Crystal	Space group	Case	Method	Remark	Result
NbW (001)	P4/nmm	12.9 Å film	r2SCAN+SOC	-	work function φ 3.88 eV
Br₃NbTe	P2/c	neutral vacant niobium site, 40-atom cell	r2SCAN+D3(BJ)-ATM	-	total spin magnetic moment of the cell 1 Bohr magnetons; maximum local spin moment 0.365 Bohr magnetons
Tl2ZnSiTe4	I-42m	neutral Te vacancy, 32-atom cell, from the pure elements	r2SCAN	-	formation energy E_f 1.85 eV
Al₂Ru (101)	I4/mmm	8.8 Å film	r2SCAN	-	mean nearest-neighbor separation 2.533 Å; height difference between the highest and lowest nuclei in the film 7.679 Å; minimum interatomic distance 2.513 Å
AuCuPd₄ (101)	P4/mmm	10.7 Å film	r2SCAN+SOC	-	theoretical band gap Eg 0.00 eV
CsRbV2N4	F-43m	-	r2SCAN	-	Voigt–Reuss–Hill shear modulus 45.32 GPa; VRH Young's modulus 120.3 GPa; highest phonon frequency at q = 0 for the cell used in the calculation 1063 1/cm; Hill-averaged Poisson ratio 0.328; isotropic aggregate VP 6.344 km s⁻¹; vt (polycrystal) 3.213 km s⁻¹
CoMn₂Ni (100)	I4̄m2	7.0 Å film	PBEsol	doubtful	work function φ 4.55 eV
Nb₄Ru₅Zn (110)	P4/mmm	4.4 Å film	r2SCAN	-	mean nearest-neighbor separation 2.509 Å; height difference between the highest and lowest nuclei in the film 2.548 Å; minimum interatomic distance 2.441 Å
Cr3Si-type AlMo₃	-	substitutional tungsten impurity at the aluminum site, 1 in 8	PBEsol	-	substitution energy E_sub 1.70 eV
trisilver arsenate	P4̄3n	substitutional zinc impurity at the arsenic site, 1 in 4	rMS-RPBEl	-	DOS near EF (about ±0.4 eV) 0.472 states/eV per atom
AuCd-type NbPt (100)	-	11.5 Å film	r2SCAN	-	surface formation energy 2.29 J m⁻²
CdGa₂O₆Si	P3̄m1	neutral vacant cadmium site, 40-atom cell, from the pure elements	HSE06	doubtful: it includes the strain energy of another functional's geometry	formation energy E_f 5.22 eV
FePd₃	C2/m	substitutional cadmium impurity at the palladium site (site 3 of 3), 1 in 24	r2SCAN	-	substitution energy E_sub -0.19 eV
La₆P₂Se₃Si	C2/m	neutral vacant phosphorus site, 36-atom cell	PBEsol	-	DOS near EF (about ±0.4 eV) 0.443 states/eV per atom
NbPtSi (010)	Pnma	7.6 Å film	r2SCAN	-	DOS near EF (about ±0.2 eV) 0.809 states/eV per atom
NbSe₆Zr₂	-	atomically thin sheet	MS0	doubtful	DOS near EF (about ±0.4 eV) 0.422 states/eV per atom
AgHfPd₂ (110)	P4/mmm	7.2 Å film	N12	-	work function φ 4.08 eV
Zr3TiSe12	Cm	-	rev-vdW-DF2	-	atomic volume 23.3 Å3/atom
TiFe6Sn6	P6/mmm	Sb substituting for Sn (site 1 of 3), 1 in 18	r2SCAN	not the ground state	substitution energy E_sub 0.12 eV
CdZn4Se4Te	Imm2	(010) surface, 6.2 Å film	EV93	-	VBM depth below vacuum 4.66 eV
B₅In₂N₇	Cm	substitutional gallium impurity at the boron site (site 4 of 5), 1 in 15	r2SCAN+rVV10	-	substitution energy E_sub 1.18 eV
pyrite-type GeN₂ (110)	-	9.9 Å film	r2SCAN	-	work function φ 5.12 eV
BaCaSr₄	Amm2	-	HSE06	-	enthalpy of formation 0.02 eV per atom
HgS₃Zn₂	P3m1	-	r2SCAN	-	hole effective mass mh* harmonically averaged over directions 0.385 mₑ